Relaxed structures from a DFT study of CH3 adsorbed on Si-terminated CoSi2(111) precovered with 9.9 Cl per nm²

They can include metastable forms and reference structures, such as a clean host or a free molecule. Learned potentials proposed many of the starting structures, and made any amorphous part.

A slab (CCl11Co36H3Si72), relaxed in rev-vdW-DF2 with the first 54 atoms held:
123
Lattice="11.3475 0 0 -5.6737 9.8272 0 0 0 27.5" pbc="T T F"
Si 0 2.184 6
Si 3.783 2.184 6
Si 7.565 2.184 6
Si -1.891 5.46 6
Si 1.891 5.46 6
Si 5.674 5.46 6
Si -3.782 8.735 6
Si 0 8.735 6
Si 3.783 8.735 6
Co 1.891 1.092 6.772
Co 5.674 1.092 6.772
Co 9.456 1.092 6.772
Co 0 4.368 6.772
Co 3.783 4.368 6.772
Co 7.565 4.368 6.772
Co -1.891 7.643 6.772
Co 1.891 7.643 6.772
Co 5.674 7.643 6.772
Si 0 0 7.544
Si 3.783 0 7.544
Si 7.565 0 7.544
Si -1.891 3.276 7.544
Si 1.891 3.276 7.544
Si 5.674 3.276 7.544
Si -3.783 6.552 7.544
Si 0 6.552 7.544
Si 3.783 6.552 7.544
Si 1.891 1.092 9.088
Si 5.674 1.092 9.088
Si 9.456 1.092 9.088
Si 0 4.368 9.088
Si 3.783 4.368 9.088
Si 7.565 4.368 9.088
Si -1.891 7.643 9.088
Si 1.891 7.643 9.088
Si 5.674 7.643 9.088
Co 0 0 9.861
Co 3.783 0 9.861
Co 7.565 0 9.861
Co -1.891 3.276 9.861
Co 1.891 3.276 9.861
Co 5.674 3.276 9.861
Co -3.783 6.552 9.861
Co 0 6.552 9.861
Co 3.783 6.552 9.861
Si 0 2.184 10.633
Si 3.783 2.184 10.633
Si 7.565 2.184 10.633
Si -1.891 5.46 10.633
Si 1.891 5.46 10.633
Si 5.674 5.46 10.633
Si -3.782 8.735 10.633
Si 0 8.735 10.633
Si 3.783 8.735 10.633
Si 3.779 6.524 12.14
Si 5.683 9.802 12.14
Si 5.651 3.241 12.153
Si 1.854 3.275 12.155
Si 9.465 3.256 12.155
Si -0.026 6.548 12.16
Si 7.562 6.501 12.15
Si -1.872 9.812 12.153
Si 1.879 9.781 12.167
Co 1.842 5.482 12.898
Co 3.795 8.675 12.907
Co 7.543 2.132 12.979
Co -0.045 2.156 13.016
Co 3.732 2.179 13.03
Co 5.621 5.415 13.014
Co -3.79 8.677 12.986
Co -1.912 5.408 13.055
Co -0.002 8.723 13.088
Si 1.863 1.051 13.481
Si 7.53 4.326 13.547
Si 9.443 1.01 13.576
Si 5.633 1.117 13.624
Si 3.698 4.391 13.564
Si -1.883 7.617 13.565
Si 5.686 7.603 13.588
Si 0.047 4.358 13.7
Si 1.94 7.645 13.685
Si 8.167 2.422 15.232
Si 2.085 5.699 15.21
Si 4.278 8.822 15.175
Si 0.497 2.421 15.297
Si 4.36 2.671 15.307
Si -1.258 5.819 15.289
Si 6.25 5.756 15.256
Si -3.132 9.05 15.257
Si 0.729 9.184 15.286
Co 2.522 1.454 15.537
Co 8.199 4.657 15.646
Co 4.188 4.903 15.725
Co -1.15 8.038 15.692
Co 10.036 1.18 15.756
Co 6.19 1.56 15.794
Co 6.378 7.968 15.778
Co 0.381 4.477 16.006
Co 2.428 7.836 16.029
Si 0.711 0.352 16.608
Si 4.298 0.373 16.575
Si 2.437 3.527 16.624
Si -3.015 6.862 16.614
Si -1.502 3.326 16.734
Si 6.158 3.816 16.7
Si 3.712 6.495 17.328
Si 0.526 7.489 17.288
Si 3.099 9.733 17.256
Cl 7.07 1.146 17.832
Cl 5.607 7.453 17.847
Cl 0.288 5.463 18.027
Cl 4.069 0.483 18.621
C 6.12 3.935 18.58
Cl 0.902 0.492 18.655
Cl 2.495 3.254 18.672
Cl -2.834 6.793 18.692
Cl -1.674 3.16 18.809
H 5.917 4.975 18.865
H 5.318 3.296 18.979
H 7.083 3.639 19.012
Cl 3.311 6.173 19.347
Cl 0.521 8.173 19.263
Cl 3.603 9.527 19.269

A slab (CCl11Co36H3Si72), relaxed in rev-vdW-DF2 with the first 54 atoms held:
123
Lattice="11.3475 0 0 -5.6737 9.8272 0 0 0 27.5" pbc="T T F"
Si 0 2.184 6
Si 3.783 2.184 6
Si 7.565 2.184 6
Si -1.891 5.46 6
Si 1.891 5.46 6
Si 5.674 5.46 6
Si -3.782 8.735 6
Si 0 8.735 6
Si 3.783 8.735 6
Co 1.891 1.092 6.772
Co 5.674 1.092 6.772
Co 9.456 1.092 6.772
Co 0 4.368 6.772
Co 3.783 4.368 6.772
Co 7.565 4.368 6.772
Co -1.891 7.643 6.772
Co 1.891 7.643 6.772
Co 5.674 7.643 6.772
Si 0 0 7.544
Si 3.783 0 7.544
Si 7.565 0 7.544
Si -1.891 3.276 7.544
Si 1.891 3.276 7.544
Si 5.674 3.276 7.544
Si -3.783 6.552 7.544
Si 0 6.552 7.544
Si 3.783 6.552 7.544
Si 1.891 1.092 9.088
Si 5.674 1.092 9.088
Si 9.456 1.092 9.088
Si 0 4.368 9.088
Si 3.783 4.368 9.088
Si 7.565 4.368 9.088
Si -1.891 7.643 9.088
Si 1.891 7.643 9.088
Si 5.674 7.643 9.088
Co 0 0 9.861
Co 3.783 0 9.861
Co 7.565 0 9.861
Co -1.891 3.276 9.861
Co 1.891 3.276 9.861
Co 5.674 3.276 9.861
Co -3.783 6.552 9.861
Co 0 6.552 9.861
Co 3.783 6.552 9.861
Si 0 2.184 10.633
Si 3.783 2.184 10.633
Si 7.565 2.184 10.633
Si -1.891 5.46 10.633
Si 1.891 5.46 10.633
Si 5.674 5.46 10.633
Si -3.782 8.735 10.633
Si 0 8.735 10.633
Si 3.783 8.735 10.633
Si 3.778 6.531 12.138
Si 7.564 6.505 12.149
Si 5.681 9.801 12.141
Si 5.652 3.242 12.153
Si -1.88 3.259 12.154
Si 1.856 3.273 12.152
Si -0.022 6.548 12.159
Si -1.872 9.809 12.151
Si 1.881 9.784 12.165
Co 1.845 5.478 12.897
Co 3.792 8.68 12.927
Co 7.545 2.137 12.98
Co -0.044 2.158 13.013
Co 3.735 2.174 13.026
Co 5.621 5.42 13.008
Co -3.788 8.678 12.992
Co -1.908 5.411 13.053
Co 0 8.724 13.087
Si 1.863 1.052 13.479
Si 7.532 4.332 13.54
Si 9.445 1.017 13.577
Si 5.638 1.115 13.623
Si 3.703 4.388 13.556
Si -1.879 7.616 13.564
Si 5.684 7.611 13.588
Si 0.05 4.36 13.697
Si 1.934 7.639 13.676
Si 8.179 2.437 15.225
Si 2.105 5.696 15.206
Si 6.246 5.78 15.236
Si 4.304 8.855 15.2
Si 0.514 2.427 15.291
Si 4.36 2.655 15.292
Si -1.25 5.811 15.292
Si -3.11 9.052 15.257
Si 0.752 9.188 15.283
Co 2.527 1.45 15.535
Co 8.184 4.674 15.641
Co 4.208 4.89 15.717
Co -1.127 8.039 15.683
Co 10.051 1.209 15.751
Co 6.207 1.566 15.796
Co 6.401 7.975 15.774
Co 0.404 4.477 16.003
Co 2.458 7.834 16.01
Si 0.716 0.353 16.596
Si 4.315 0.377 16.575
Si 2.455 3.525 16.629
Si 6.171 3.816 16.635
Si -2.988 6.873 16.617
Si -1.503 3.357 16.723
Si 3.739 6.492 17.313
Si 0.551 7.488 17.266
Si 3.185 9.705 17.328
Cl 7.122 1.122 17.82
Cl 5.656 7.404 17.837
Cl 0.324 5.467 18.019
Cl 4.074 0.5 18.614
Cl 0.879 0.512 18.654
Cl 2.528 3.27 18.675
Cl 6.095 3.975 18.705
Cl -2.794 6.829 18.689
Cl -1.746 3.268 18.795
C 3.6 9.571 19.167
Cl 3.316 6.219 19.337
Cl 0.486 8.162 19.255
H 4.429 8.915 19.426
H 9.497 0.763 19.511
H 2.688 9.216 19.663

A slab (CCl11Co36H3Si72), relaxed in rev-vdW-DF2 with the first 54 atoms held:
123
Lattice="11.3475 0 0 -5.6737 9.8272 0 0 0 27.5" pbc="T T F"
Si 0 2.184 6
Si 3.783 2.184 6
Si 7.565 2.184 6
Si -1.891 5.46 6
Si 1.891 5.46 6
Si 5.674 5.46 6
Si -3.782 8.735 6
Si 0 8.735 6
Si 3.783 8.735 6
Co 1.891 1.092 6.772
Co 5.674 1.092 6.772
Co 9.456 1.092 6.772
Co 0 4.368 6.772
Co 3.783 4.368 6.772
Co 7.565 4.368 6.772
Co -1.891 7.643 6.772
Co 1.891 7.643 6.772
Co 5.674 7.643 6.772
Si 0 0 7.544
Si 3.783 0 7.544
Si 7.565 0 7.544
Si -1.891 3.276 7.544
Si 1.891 3.276 7.544
Si 5.674 3.276 7.544
Si -3.783 6.552 7.544
Si 0 6.552 7.544
Si 3.783 6.552 7.544
Si 1.891 1.092 9.088
Si 5.674 1.092 9.088
Si 9.456 1.092 9.088
Si 0 4.368 9.088
Si 3.783 4.368 9.088
Si 7.565 4.368 9.088
Si -1.891 7.643 9.088
Si 1.891 7.643 9.088
Si 5.674 7.643 9.088
Co 0 0 9.861
Co 3.783 0 9.861
Co 7.565 0 9.861
Co -1.891 3.276 9.861
Co 1.891 3.276 9.861
Co 5.674 3.276 9.861
Co -3.783 6.552 9.861
Co 0 6.552 9.861
Co 3.783 6.552 9.861
Si 0 2.184 10.633
Si 3.783 2.184 10.633
Si 7.565 2.184 10.633
Si -1.891 5.46 10.633
Si 1.891 5.46 10.633
Si 5.674 5.46 10.633
Si -3.782 8.735 10.633
Si 0 8.735 10.633
Si 3.783 8.735 10.633
Si 0.013 0 12.179
Si 5.699 3.242 12.163
Si -1.85 3.263 12.185
Si 1.905 3.259 12.179
Si -3.741 6.546 12.166
Si 0.029 6.546 12.184
Si 3.775 6.539 12.169
Si -1.866 9.815 12.18
Si 1.909 9.799 12.183
Co 7.595 2.151 12.918
Co 5.689 5.447 12.919
Co 0.012 8.728 12.93
Co 0.019 2.181 13.008
Co 3.82 2.168 12.991
Co 1.881 5.442 12.985
Co -1.85 5.464 12.953
Co -3.756 8.72 12.979
Co 3.786 8.724 12.968
Si 1.913 1.085 13.625
Si 7.589 4.349 13.577
Si 3.787 4.368 13.605
Si 5.675 7.635 13.582
Si 5.705 1.075 13.74
Si 9.476 1.072 13.739
Si 1.901 7.631 13.736
Si 0.006 4.352 13.793
Si -1.863 7.645 13.75
Si 7.606 2.165 15.21
Si 5.694 5.459 15.244
Si 0.012 8.741 15.218
Si 3.912 2.127 15.337
Si -1.865 5.507 15.269
Si 1.825 5.489 15.328
Si -3.673 8.698 15.33
Si 3.701 8.721 15.326
Si -0.038 2.201 15.36
Co 1.909 1.099 15.844
Co 3.767 4.364 15.819
Co 7.583 4.372 15.799
Co 5.708 7.663 15.789
Co 1.832 7.637 16.03
Co 9.43 1.042 16.099
Co 5.82 1.051 16.053
Co -0.065 4.36 16.125
Co -1.775 7.636 16.109
Si 9.332 3.246 16.629
Si 1.923 3.264 16.644
Si 5.694 3.369 16.643
Si 3.841 6.542 16.577
Si -5.654 9.805 16.63
Si 3.796 0.018 16.714
Si -3.762 6.53 16.658
Si -0.848 7.165 18.1
Cl 6.59 0.841 18.213
Si 8.752 0.912 18.235
Cl 1.281 7.667 18.21
Cl -0.311 5.081 18.311
Cl 4.107 6.588 18.649
Cl 2.071 3.218 18.726
Cl 5.434 3.639 18.693
Cl 7.411 6.366 18.735
Cl -5.225 9.663 18.677
Cl 3.613 0.401 18.754
Cl 8.937 3.006 19.001
H 3.441 8.825 19.822
C 8.966 0.081 19.913
Cl -1.192 7.46 20.143
H 9.821 0.516 20.443
H 8.046 0.273 20.488

A slab (Cl11Co36Si72), relaxed in rev-vdW-DF2 with the first 54 atoms held:
119
Lattice="11.3475 0 0 -5.6737 9.8272 0 0 0 27.5" pbc="T T F"
Si 0 2.184 6
Si 3.783 2.184 6
Si 7.565 2.184 6
Si -1.891 5.46 6
Si 1.891 5.46 6
Si 5.674 5.46 6
Si -3.782 8.735 6
Si 0 8.735 6
Si 3.783 8.735 6
Co 1.891 1.092 6.772
Co 5.674 1.092 6.772
Co 9.456 1.092 6.772
Co 0 4.368 6.772
Co 3.783 4.368 6.772
Co 7.565 4.368 6.772
Co -1.891 7.643 6.772
Co 1.891 7.643 6.772
Co 5.674 7.643 6.772
Si 0 0 7.544
Si 3.783 0 7.544
Si 7.565 0 7.544
Si -1.891 3.276 7.544
Si 1.891 3.276 7.544
Si 5.674 3.276 7.544
Si -3.783 6.552 7.544
Si 0 6.552 7.544
Si 3.783 6.552 7.544
Si 1.891 1.092 9.088
Si 5.674 1.092 9.088
Si 9.456 1.092 9.088
Si 0 4.368 9.088
Si 3.783 4.368 9.088
Si 7.565 4.368 9.088
Si -1.891 7.643 9.088
Si 1.891 7.643 9.088
Si 5.674 7.643 9.088
Co 0 0 9.861
Co 3.783 0 9.861
Co 7.565 0 9.861
Co -1.891 3.276 9.861
Co 1.891 3.276 9.861
Co 5.674 3.276 9.861
Co -3.783 6.552 9.861
Co 0 6.552 9.861
Co 3.783 6.552 9.861
Si 0 2.184 10.633
Si 3.783 2.184 10.633
Si 7.565 2.184 10.633
Si -1.891 5.46 10.633
Si 1.891 5.46 10.633
Si 5.674 5.46 10.633
Si -3.782 8.735 10.633
Si 0 8.735 10.633
Si 3.783 8.735 10.633
Si -1.871 3.271 12.172
Si 1.888 3.277 12.179
Si 5.684 3.267 12.176
Si -3.77 6.532 12.169
Si 0.016 6.563 12.177
Si 3.763 6.552 12.186
Si -5.646 9.782 12.186
Si -1.844 9.819 12.181
Si 1.949 9.817 12.177
Co 0.01 2.158 12.937
Co 3.79 2.189 12.941
Co 7.578 2.196 12.947
Co -1.881 5.454 12.949
Co 5.65 5.456 12.901
Co 1.851 5.465 12.972
Co -3.725 8.711 12.961
Co 3.823 8.698 13.046
Co 0.073 8.768 12.961
Si 1.897 1.083 13.605
Si 9.466 1.094 13.619
Si 5.671 1.139 13.731
Si -0.017 4.306 13.748
Si 3.732 4.372 13.689
Si 7.561 4.385 13.678
Si -1.818 7.642 13.661
Si 5.762 7.616 13.742
Si 1.914 7.622 13.793
Si 5.537 5.433 15.163
Si 0.223 8.948 15.24
Si -0.112 2.029 15.277
Si 3.749 2.181 15.262
Si 7.523 2.247 15.256
Si -1.844 5.41 15.263
Si 1.724 5.454 15.289
Si 3.923 8.34 15.349
Si -3.559 8.568 15.289
Co 1.865 0.957 15.816
Co 9.286 0.763 15.868
Co 7.508 4.508 15.944
Co -1.451 7.599 15.933
Co -0.108 4.137 16.039
Co 3.644 4.386 15.985
Co 5.617 1.23 16.055
Co 6.023 7.439 16.068
Co 1.866 7.641 16.192
Si 5.611 3.448 16.597
Si 5.642 9.704 16.592
Si 9.312 3.009 16.724
Si 1.863 3.13 16.661
Si -1.859 9.752 16.659
Si -3.281 6.6 16.903
Si 3.202 6.17 17.426
Si 2.4 9.463 17.519
Si 0.076 7.176 17.595
Cl -0.116 5.07 18.111
Cl 5.153 6.93 18.071
Cl 6.402 0.918 18.178
Cl 0.197 0.258 18.609
Cl 2.109 2.812 18.693
Cl -2.305 9.746 18.679
Cl 9.051 2.919 18.792
Cl -3.235 6.355 18.97
Cl 2.748 5.788 19.437
Cl 3.029 9.171 19.477
Cl -0.013 7.76 19.581
